| Compound | System | Method | Remark | ¹⁷O Fermi contact term [MHz] | ¹⁷O hyperfine coupling Axx (smallest-magnitude principal value) [MHz] | Intermediate-magnitude ¹⁷O A-tensor principal component [MHz] | ¹⁷O hyperfine principal value (largest in magnitude) [MHz] |
|---|---|---|---|---|---|---|---|
| amorphous-phase InGaZnO₄ | O atom (neighbours Ga at 1.85 Å (which has 4 O), Zn at 1.97 Å (4 O), Zn at 1.98 Å (4 O); 6.16 Å from the defect) at an O vacancy holding one H (charge 0; as H on metal; the missing O was bonded to 3 In and 1 Zn; nearest metals In at 2.1 Å, Zn at 2.3 Å, In at 2.5 Å, In at 2.8 Å and Ga at 3.0 Å) | r2SCAN | not checked against measurements; a learned potential made the glass; this form is never the stable one in HSE06 | -66.9 | -56.1 | -56.5 | -88.3 |